Computed values

- Ti3Pt4Si4 (C2/m), Sn substituting for Si (next to 6 Pt and 3 Ti), 1 in 12: PET-OMAD-S (machine-learned potential) substitution energy E_sub 1.7 eV
- YPd6Sb4 (#187), Bi at the Sb position (Bi_Sb) (6-fold site), 1 in every 12 substituted: DFT-HSE06 substitution energy E_sub 0.6 eV
- Ti3TaAl4 (C2/m), Zn substituting for Al (site 1 of 2), 1 in 16: DFT-HSE06 substitution energy E_sub 0.6 eV
- NiCuSn4 (#123), Al at the Sn position (Al_Sn), 1 in every 16 substituted: DFT-PBEsol substitution energy E_sub -0.2 eV
- Hf2Zr2S3Se5 (#1), P at the Se position (P_Se) (site 4 of 5), 1 in every 10 substituted: HSE06+D3(BJ) substitution energy E_sub 2.4 eV
- Ca5Ge3 (#140), As at the Ge position (As_Ge) (9-fold site), 1 in every 12 substituted: DFT (LDA) (remark: doubtful: it includes the strain energy of another functional's geometry) substitution energy E_sub -1.2 eV
- SrPd12 (#71), Cu at the Pd position (Cu_Pd) (site 2 of 3), 1 in every 24 substituted: PET-OMat-S (machine-learned potential) substitution energy E_sub 0.0 eV
- Mg2Cd2STe3 (#1), Bi at the Te position (Bi_Te) (next to 3 Cd and 1 Mg), 1 in every 12 substituted: rVV10 (remark: doubtful: it includes the strain energy of another functional's geometry) substitution energy E_sub 2.0 eV
- Zr3Pt2PdZn3 (#157), Hg at the Zn position (Hg_Zn), 1 in every 9 substituted: r²SCAN+SOC (remark: doubtful: it includes the strain energy of another functional's geometry) substitution energy E_sub 0.3 eV
- BiSb3Te3 (C2/m), S substituting for Te (next to 3 Sb), 1 in 18: DFT (LDA) (remark: doubtful: it includes the strain energy of another functional's geometry) substitution energy E_sub -0.1 eV
- Ti2As (P31m), Ta substituting for Ti (11-fold site), 1 in 18: DFT-HSE06 substitution energy E_sub 0.9 eV
- Ti5Ta3N4 (#99), C at the N position (C_N) (site 4 of 4), 1 in every 16 substituted: DFT-r2SCAN (remark: doubtful: the cells may differ in a second way, such as a distortion that only some of them made, so their differences needn't come from the stated change) substitution energy E_sub 1.3 eV